{"formula": "Cu2O(100) with 5.6 bridging OH per nm² (a model of copper's native oxide)", "case": "reaction [C6H6N]* + HfCl4 → Cl* + [C6H6N]HfCl3 at a full inhibitor layer of aniline (bound by aniline + OH* → C6H6N* + H2O; 4.2 per nm²), less one molecule per cell,, 1.43 nm² cell, gas at 10 Pa", "xc": "transition-state theory on r2SCAN+rVV10", "remark": "not checked against measurements; a surface atom is drawn up, over an unknown barrier; from a constrained structure, not a true saddle; the products lie above the transition state; with estimated vibrations", "log10(A / s⁻¹) for the reaction from the adsorbed state at 250 °C": 13.1, "base-10 logarithm of the unimolecular rate constant from the adsorbed state in s⁻¹ at 250 °C": 3.0}
{"formula": "the reaction CH2CH* → CH2C* + H* on Mo/N-terminated β-Mo2N(001)", "xc": "harmonic transition-state theory on rev-vdW-DF2", "remark": "this method missed its lab check on barriers", "log10 of the rate constant of the forward reaction in s⁻¹ at 200 °C": 12.1, "log10 of the rate constant of the forward reaction in s⁻¹ at 300 °C": 12.2, "log10 of the rate constant of the forward reaction in s⁻¹ at 400 °C": 12.3, "base-10 logarithm of the per-site reverse rate constant in s⁻¹ at 300 °C and unit coverages": 6.6}
{"formula": "amorphous multicomponent oxide with In, Ga and Zn cations in a mole ratio of 4:1:1", "case": "In atom (bonded to 6 O; 3.89 Å from the defect) at interstitial H (charge -1; as a hydroxyl; nearest metals Zn at 2.5 Å, In at 2.8 Å, In at 2.8 Å, Ga at 3.0 Å and Ga at 3.1 Å)", "xc": "LAK on r2SCAN geometries", "remark": "such values missed their lab check, which had only other elements; a learned potential made the glass; it may ionize in a larger cell; metals trap two of the electrons, and in HSE06 such forms are almost never as stable as charge +1", "¹¹⁵In NQCC (C_Q) [MHz]": 163}
{"formula": "L12 scandium trialuminide", "case": "P_Al", "xc": "r2SCAN", "remark": "not checked against measurements", "lowest principal value of the force dipole tensor (positive when it dilates the crystal) [eV]": -3.3, "middle principal value of the elastic dipole tensor Pij (positive = expands the crystal) [eV]": -3.3, "largest principal value of the elastic dipole tensor (positive for lattice expansion) [eV]": 1.4}
{"formula": "amorphous HfO2 (6.7 F nm⁻²)", "case": "ligand transfer F* + Si(CH3)4 → CH3* + SiF(CH3)3, which hands CH3 to a top Hf atom (originally bonded to 5 F and 1 O), 1.19 nm² surface cell", "xc": "RPBE//r2SCAN+rVV10", "remark": "not checked against measurements; one patch of a glass that a learned potential made; the surface is metastable, as it has a lower form", "ΔE_ads before reaction (negative if bound) [eV]": 0.28, "reaction energy at infinite separation of both reactants and products [eV]": 0.76, "reaction energy with products still adsorbed, relative to the separated reactants [eV]": 1.32, "energy to desorb the gaseous product [eV]": -0.56}
{"formula": "one Sr atom on free-standing monolayer h-BN with a single B vacancy whose 3 rim atoms are replaced by O", "case": "at the transition state for passing through", "xc": "r2SCAN+rVV10", "perpendicular distance from the mid-plane of the sheet [angstrom]": 0.41, "Bader effective charge of Sr, positive for electron loss [e]": 1.53, "local magnetic moment on the Sr atom from Hirshfeld partitioning [Bohr magnetons]": 0.09, "total spin moment M_tot [Bohr magnetons]": 0, "nearest-neighbor Sr–O distance [angstrom]": 2.33, "nearest-neighbor Sr–B distance [angstrom]": 2.37}
{"formula": "the gas-phase ion-pair formation e⁻ + TaCl3(OEt) → TaCl2(OEt)⁺ + Cl⁻ + e⁻", "xc": "ωB97M-V//ωB97X-D3(BJ)", "remark": "not checked against measurements", "0 K thermochemical limit for the reaction [eV]": 7.53}
{"formula": "atomic Cl adsorbed on hydroxylated β-Ga2O3(010), with 5.8 terminal OH and 5.8 bridging OH per nm²", "case": "surface coverage 0.73 /nm²", "xc": "r2SCAN+rVV10", "deformation energy of the surface [eV]": 0.44, "adsorbate-surface interaction energy relative to the deformed fragments [eV]": -1.44, "Ec^nl contribution to E_ads [eV]": -0.18, "ΔZPE_ads [eV]": 0.03, "highest-frequency harmonic mode of the adsorbate [1/cm]": 192}
{"formula": "α-cristobalite SiO2(101) with 4.9 Q³ silanols/nm²", "case": "surface O atom (bonded to Si, and to Si of the adsorbate; 0.1 Å above the adsorbate-free surface's top heavy atom) beside the adsorbed product of the step O-SiH(NMe2)2* + H → O-Si(NMe2)2* + H2 (earlier: SiH(NMe2)3 binds at O-H and loses NMe2 as HNMe2), at a coverage of 0.61/nm²", "xc": "r2SCAN+rVV10", "remark": "the product may have lower forms", "d_O-Si [angstrom]": 1.61, "length of the O-Si bond to the adsorbed species [angstrom]": 1.63}
{"formula": "H/Ge(111) at a coverage of one H on every top-layer Ge atom", "case": "etch step (*Ge)2GeF2 + HF(g) + NH3(g) → (*Ge)GeF3 + *GeH + NH3(g) (HF breaking the Ge-Ge back bond, with NH3 as the proton's relay; once the site has reacted with 1 HF), 1.25 nm² surface cell", "xc": "transition-state theory on rev-vdW-DF2//r2SCAN+rVV10", "remark": "r2SCAN+rVV10 missed its lab check on barriers", "log₁₀ of the surface reaction rate constant k (s⁻¹) from the adsorbed state at 25 °C": -11.6, "log₁₀ of the surface reaction rate constant k (s⁻¹) from the adsorbed state at 250 °C": -1.6, "log₁₀ of the surface reaction rate constant k (s⁻¹) from the adsorbed state at 600 °C": 3.8}
{"formula": "the reaction Ir(MeCp)(cod)(g) + 75/4 O2(g) → Ir(s) + 14 CO2(g) + 19/2 H2O(g)", "case": "cod: 1,5-cyclooctadiene", "xc": "ωB97M(2) with measured sublimation enthalpies", "remark": "the same calculation in ωB97M-V missed its lab check", "ΔH_298K for the reaction [eV]": -80.44}
{"formula": "wurtzite Al0.75Sc0.25N with 12.5% Zn on the cation sublattice compensated by V_N on 4.17% of N sites", "case": "zero stress, one Al30Sc12Zn6N46 special quasirandom structure (SQS)", "xc": "r2SCAN", "static dielectric constant perpendicular to c at fixed strain": 9.62, "static dielectric tensor component ε33 at fixed strain": 13.58}
{"formula": "Ti3Rh5", "sg": "Pbam", "case": "crystal structure from r2SCAN, cell edges c, a, b in order of increasing length", "xc": "PBEsol + Boltzmann transport with a constant mean free path", "remark": "not checked against measurements", "orbital magnetoresistance with the field perpendicular to the current (three-axis average, field × mean free path = 100 T nm) [%]": 2.2, "orbital magnetoresistance with the field perpendicular to the current (three-axis average, field × mean free path = 1000 T nm) [%]": 43, "ordinary (orbital) longitudinal magnetoresistance averaged over three axes at a field–mean-free-path product of 100 T nm [%]": 0.84, "ordinary (orbital) longitudinal magnetoresistance averaged over three axes at a field–mean-free-path product of 1000 T nm [%]": 16}
{"formula": "the gas-phase reaction Hf(NMe2)2(OiPr)2 → Hf(NMe2)(OiPr)2 + NMe2", "xc": "ωB97M(2)//PBE0-D3(BJ)", "remark": "not checked against measurements", "bond dissociation enthalpy, ΔH_298 [kJ/mol]": 383.0}
{"formula": "H-covered Si(110)", "case": "reaction SnCl2(g) + H* → SnHCl2* (insertion in a surface bond) at a surface Si atom, 1.25 nm² cell", "xc": "RPBE//r2SCAN+rVV10", "remark": "not checked against measurements", "ΔE_ads of the pre-reaction complex (negative when bound) [eV]": 0.08, "ΔE_rxn (separated reactants → product) [eV]": 0.45}
{"formula": "gas-phase protolysis MoH2Cp2 + CH3OH → MoH2(CH3O)Cp + CpH", "xc": "ωB97X-D3(BJ)", "Mo-O bond length in the first product (bond formed by the reaction) [angstrom]": 1.83, "BO_Mayer(Mo–O) of the new bond in product 1": 0.94, "Hirshfeld charge of Mo in the first product [e]": 0.45, "new H–C bond length in the second product [angstrom]": 1.11, "MBO(H–C) for the new bond in the second product": 0.92}
{"formula": "LaIn3", "sg": "Pm-3m", "case": "r2SCAN structure", "xc": "LAK", "average Fermi velocity [×10⁵ m/s]": 8.99}
{"formula": "amorphous In-Zn mixed oxide with a molar In-to-Zn ratio of 2:1", "case": "In atom (neighbours O at 2.04, 2.18, 2.24 and 2.30 Å; H at 1.81 Å; nearest metal In at 3.31 Å; 1.81 Å from the defect) at an O vacancy holding one H (charge +1; as H on metal; the missing O was bonded to 3 In; nearest metals In at 1.8 Å, In at 2.1 Å, In at 3.5 Å, In at 3.6 Å and In at 3.6 Å)", "xc": "HSE06 on r2SCAN geometries", "remark": "such values missed their lab check, which had only other elements; a learned potential made the glass; includes a lasting rearrangement of the glass", "¹¹⁵In NQCC (C_Q) [MHz]": -304, "quadrupolar asymmetry": 0.22}
{"formula": "C adsorbed on free-standing single-layer 2H-MoS2", "xc": "rev-vdW-DF2", "remark": "the same atoms are lower as another defect; not checked against measurements", "binding energy of the free neutral atom to the sheet (positive if bound) [eV]": 2.38}
{"formula": "rearranged configuration of the OH-covered amorphous InGaZnO4 surface after exchange of 5.2 OH groups per nm² for Cl", "case": "reaction OH(surface) + 1/2 Cl2(g) → Cl(surface) + 1/2 O2(g) + 1/2 H2(g), 1.16 nm² surface cell", "xc": "r2SCAN+rVV10", "remark": "not checked against measurements; a rebuilt layer, which a real surface needn't reach; one patch of a glass that a learned potential made", "mean reaction energy between zero coverage and this coverage [eV]": 1.00}
{"formula": "tantalum (Ta)", "sg": "Im-3m", "case": "freestanding [110]-oriented nanowire, 1.09 nm in diameter,, 24-atom repeat unit, axial transport at 300 K", "xc": "PBEsol + non-self-consistent spin-orbit coupling on rescaled r2SCAN geometries", "remark": "not checked against measurements; functionals differ widely on its moments", "ballistic conductance [G₀]": 10.0, "Sharvin conductance per unit cross section GSh/A [×10¹⁵ S/m²]": 0.850, "per-area ballistic conductance ratio (G/A)/(G/A)_bulk": 0.471, "conductivity ratio σ/σ_bulk assuming equal, constant relaxation times": 0.231}
{"formula": "Ru(0001), with a quarter layer of O in hcp hollows (2×2)", "case": "reaction NH3 → NH2* + H* (dissociative adsorption), 1.01 nm² cell", "xc": "r2SCAN+rVV10", "transition-state Bader charge of the reacting Ru atom [e]": 0.27, "transition-state Bader charge of the reacting O atom [e]": -1.16, "transition-state Bader charge of the reacting N atom [e]": -1.11, "transition-state Bader charge of the reacting H atom [e]": 0.62}
{"formula": "isolated neutral Mo–Os atom pair", "case": "lowest-energy state found, classical scattering from the repulsive branch, as a function of c.m. collision energy", "xc": "scalar-relativistic ωB97M-V", "remark": "not checked against measurements", "transport cross section at 100 eV [Å²]": 4.73, "transport cross section at 300 eV [Å²]": 3.24, "transport cross section at 1000 eV [Å²]": 1.95, "transport cross section at 3000 eV [Å²]": 1.09}
{"formula": "the gas-phase reaction NbOF3 → NbOF2 + F", "xc": "a collision-limit estimate on r2SCAN-D4//PBE0-D3(BJ)", "remark": "not checked against measurements", "log10 of the upper limit to the high-pressure-limit rate constant (s⁻¹) at 200 °C": -49.6, "log10 of the upper limit to the high-pressure-limit rate constant (s⁻¹) at 300 °C": -37.8, "log10 of the upper limit to the high-pressure-limit rate constant (s⁻¹) at 400 °C": -29.6}
{"formula": "the gas-phase reaction SiHMe(OEt)2 → SiH2Me(OEt) + MeCHO", "xc": "CCSD(T)//PBE0-D3(BJ)", "remark": "not checked against measurements", "enthalpy of activation at 298 K (one step) [kJ/mol]": 285.0}
{"formula": "ordered Ge0.25Si0.75", "sg": "P-4m2", "case": "Mn_Ge, ordered alloy", "xc": "r2SCAN with HSE06 band edges", "remark": "such peaks were too low in GaN; this method missed its lab check on levels", "luminescence band maximum for radiative capture of a hole by the defect with charge -1 [eV]": 0.59}
{"formula": "gaseous GeH3(OMe)", "case": "name: methoxygermane", "xc": "ωB97M-V//ωB97X-D3(BJ)", "O 2p character of the vertically ionized orbital [%]": 70, "H 1s character of the vertically ionized orbital [%]": 24, "C 2p character of the vertically ionized orbital [%]": 4, "r.m.s. radius of the orbital that loses an electron on vertical ionisation [angstrom]": 1.5}
{"formula": "dissociative attachment process e + CH3F → H + CH2F⁻ in the gas phase", "xc": "r2SCAN-D4//ωB97X-D3(BJ)", "remark": "not checked against measurements", "0 K thermochemical limit for the reaction [eV]": 4.07}
{"formula": "polar orthorhombic ZrO2 whose cation sites are 12.5% La and 6.25% Ti, with 3.12% of the O sites vacant to compensate", "case": "zero stress, one Zr26La4Ti2O62 special quasirandom structure (SQS)", "xc": "HSE06", "remark": "not checked against measurements; the polar phase is strongly distorted", "polycrystalline bulk modulus in the Hill approximation [GPa]": 170, "shear modulus (Voigt–Reuss–Hill average) [GPa]": 62}
{"formula": "Nb(CH3)3(a) → Nb(CH3)2(a) + CH3(a) at the Si-terminated NbSi2(10-12) surface", "xc": "r2SCAN+rVV10//rev-vdW-DF2", "remark": "this method puts whole depositions too far uphill; the surface itself rearranges; a bond is so stretched that an adsorbate may be little more than its pieces", "reaction energy at infinite separation of the adsorbed species [eV]": -0.85}
{"formula": "isolated neutral Fe–Rb atom pair", "case": "unrestricted formalism, lowest electronic state obtained", "xc": "scalar-relativistic r2SCAN", "⟨S²⟩ at 0.6 Å": 0.75, "⟨S²⟩ at 0.7 Å": 0.75, "⟨S²⟩ at 0.8 Å": 0.76, "⟨S²⟩ at 0.9 Å": 0.75, "⟨S²⟩ at 1 Å": 0.75, "⟨S²⟩ at 1.1 Å": 0.75}
{"formula": "wurtzite GaN", "sg": "P63mc", "case": "Zr migration by the vacancy mechanism, path: the lowest for long-range travel, on Ga's site, paired with a vacancy of Ga, charge -2", "xc": "PBEsol", "remark": "a rival form or path lies close; not checked against measurements", "volume of migration, defined as +∂Em/∂p [Å³]": 3.5, "strain derivative of the migration barrier for biaxial strain in the (001) plane (tensile positive) [meV/%]": 61, "lower limit over orientations of the slope of hopping barrier versus tensile strain, uniaxial loading along [100] [meV/%]": 12, "maximum strain derivative of the migration barrier over orientations, uniaxial stress along [100] (tensile strain positive) [meV/%]": 29}